scheelite-type SrMoO4 [I41/a], (114) surface / r2SCAN / surface energy: 0.6 J/m2
La-Pd-Cu compound La$_{2}$PdCu$_{3}$ [Fmmm, no. 69], (111) facet / r2SCAN / surface energy: 1.0 J/m2
(010)-oriented CuZr$_{3}$P$_{8}$O$_{28}$ surface [P1, no. 1] / r2SCAN / surface energy: 0.6 J/m2
Sc2CuGe [P21/m], (011) surface / r2SCAN / surface energy: 1.4 J/m2